DFT results

formula; space group; functional; remark; result
V3W4Mo; P4/mmm; r²SCAN; -; "elastic constant (C11) 442 GPa; elastic constant (C12) 186 GPa; elastic constant (C13) 180 GPa; elastic constant (C33) 457 GPa; elastic constant (C44) 71.9 GPa; elastic constant (C66) 72.3 GPa"
Sr3Sn2S7; Pbam; r²SCAN; -; "elastic constant (C11) 86.1 GPa; elastic constant (C12) 27.3 GPa; elastic constant (C13) 26.3 GPa; elastic constant (C22) 76.1 GPa; elastic constant (C23) 26.9 GPa; elastic constant (C33) 93.3 GPa"
VPd6Au2; P-62m; r²SCAN; -; "elastic constant (C11) 249 GPa; elastic constant (C12) 150 GPa; elastic constant (C13) 112 GPa; elastic constant (C33) 261 GPa; elastic constant (C44) 28.7 GPa"
BaCoTaO5; C2/c; r2SCAN+U; elastically unstable; "elastic constant (C44) -9.6 GPa; elastic constant (C55) 80.9 GPa; elastic constant (C66) 38.2 GPa; elastic constant (C15) 58.7 GPa; elastic constant (C25) 16.7 GPa; elastic constant (C35) -18.2 GPa"